Within hybrid DFT (HSE06), La₄Ag₃Sn (100) in I4/mmm, No. 139 (t_film = 8.1 Å) is found to have a calculated band gap of 0.0 eV. Pd₆Al₅ (001) in Immm, No. 71 (t_film = 12.9 Å) was studied in HISS, where its calculated band gap equals 0.0 eV. HgAs₂ (112̄0) in P3̄m1, No. 164 (t_film = 9.2 Å) was studied in vdW-DF3-opt2, where its calculated band gap equals 0.6 eV. Within r²SCAN+SOC, PtBiSb (001) in P2₁3, No. 198 (t_film = 13.2 Å) is found to have a calculated band gap of 0.0 eV. Ag₂SnSSe₂ (010) in Cmc2₁, No. 36 (t_film = 10.9 Å) was studied in DFT-LDA, where its calculated band gap equals 0.6 eV. YW4Cu3O12 in Im-3 was studied in HSE03, where its calculated band gap equals 0.0 eV. ZnHg₂Te₃ in Cmc2₁, No. 36 was studied in CAM-B3LYP, where its calculated band gap equals 3.0 eV. A (100) thin film of FeSb₂O₆ (thickness ≈ 9 Å) was studied in hybrid DFT (HSE06), where its calculated band gap equals 0.0 eV. Sc₄Co₂Cu (0001) in R3̄m, No. 166 (t_film = 7.0 Å) was studied in r²SCAN+rVV10, where its calculated band gap equals 0.0 eV. VSe2H in R3m was studied in PBEsol+DMFT, where its calculated band gap equals 0.8 eV. Within hybrid DFT (HSE06), NbV₃Mo₂Si₄ in Amm2, No. 38 is found to have a calculated band gap of 0.0 eV. Within hybrid DFT (HSE06), the (100) surface of In3Al2Sb5 in Imm2 (6.8 Å film) is found to have a calculated band gap of 0.7 eV.